Simulation summary

| Compound | Case | Theory | Remark | Result |
|---|---|---|---|---|
| cubic diamond (C) | Mg substitutional neighboring an As substitutional, in the q = -1 charge state | r2SCAN | such values missed their lab check; one k-point can split like atoms by about 0.3 eV | initial-state C 1s binding-energy shift from the perfect crystal (mean over 3 atoms 2.0 Å from the defect's centre) -3.68 eV; initial-state C 1s binding-energy shift from the perfect crystal (mean over 3 atoms 2.5 Å from the defect's centre) -1.49 eV; initial-state C 1s binding-energy shift from the perfect crystal (mean over 2 atoms 2.6 Å from the defect's centre) -0.99 eV; initial-state C 1s binding-energy shift from the perfect crystal (mean over 3 atoms 2.8 Å from the defect's centre) -0.38 eV; initial-state C 1s binding-energy shift from the perfect crystal (mean over 2 atoms 2.9 Å from the defect's centre) -0.71 eV; initial-state C 1s binding-energy shift from the perfect crystal (mean over 3 atoms 3.2 Å from the defect's centre) -0.20 eV |
| 4H-SiC | substitutional O impurity at the C site neighboring a substitutional Be impurity at the Si site, polytype 4H, defect charge 0, positions: C (4-fold Si coordination, 1.88-1.90 Å) and Si (4-fold C coordination, 1.88-1.89 Å) | r2SCAN | such values missed their lab check | initial-state C 1s binding-energy shift from the perfect crystal (one atom 2.3 Å from the defect's centre) -0.82 eV; initial-state C 1s binding-energy shift from the perfect crystal (mean over 2 atoms 2.4 Å from the defect's centre) -0.82 eV; initial-state C 1s binding-energy shift from the perfect crystal (one atom 3.2 Å from the defect's centre) 0.26 eV; initial-state C 1s binding-energy shift from the perfect crystal (mean over 2 atoms 3.7 Å from the defect's centre) 0.26 eV; initial-state C 1s binding-energy shift from the perfect crystal (mean over 2 atoms 3.9 Å from the defect's centre) 0.20 eV |